Computed values

Compound; Space group; Method; Average of the 8 shortest interatomic distances from the Pt site [Å]
Sn₄AgAuPtCo; Cm; DFT (PBEsol); 2.723
Fe3Pt; P2/m; DFT (PBEsol); 2.576